| Formula | Case | Functional | Remark | Length of the new Cl-Zn bond in the product [Å] |
|---|---|---|---|---|
| fluorinated wurtzite ZnO(10-10), with 11.9 F per nm² | ligand transfer F* + AlCl2(CH3) → Cl* + AlFCl(CH3), which hands Cl to a top Zn atom (originally bonded to 4 F and 1 O), 1.34 nm² cell | r2SCAN+rVV10 | the surface is metastable, as it has a lower form | 2.29 |